Simulation summary

| Compound | System | Functional | Remark | Mean energy change of the reaction on going from zero to this coverage [eV] |
|---|---|---|---|---|
| initially unpassivated GaAs(110) with bromine adsorbed to an areal density of 5.9 atoms/nm² | reaction Br(g) → Br(surface), A = 1.35 nm² per surface cell | rev-vdW-DF2//r2SCAN+rVV10 | r2SCAN+rVV10 missed its lab check on metals; a rebuilt layer, which a real surface needn't reach | -2.80 |
| Ge(100)-(2×1), with one H on each dimer atom, after adsorbing 6.3 O per nm² | reaction O(g) → O(surface), 1.28 nm² cell | HSE06//r2SCAN+rVV10 | r2SCAN+rVV10 missed its lab check on metals; a rebuilt layer, which a real surface needn't reach | -5.29 |